Calculated properties

At the MACE-MPA-0 (machine-learned potential) level, AgO6RuTa (No. 149) shows a C44 of 9.57 GPa, a ν (Hill average) of 0.354, a polycrystalline longitudinal sound velocity of 3.749 km/s, a transverse wave speed c_T in a polycrystalline solid of 1.782 km/s and an elastic Debye temperature θ_D of 254.1 K. According to PET-OMat-S (machine-learned potential), Ge6SSe2Te3 (No. 12) has a polycrystalline shear modulus in the Voigt-Reuss-Hill approximation of 31.76 GPa, an isotropic Young's modulus in the Voigt–Reuss–Hill (VRH) scheme of 78.87 GPa, a ν (Hill average) of 0.242, a polycrystalline longitudinal sound velocity of 4.042 km/s, a transverse wave speed c_T in a polycrystalline solid of 2.359 km/s and an elastic Debye temperature θ_D of 268.4 K.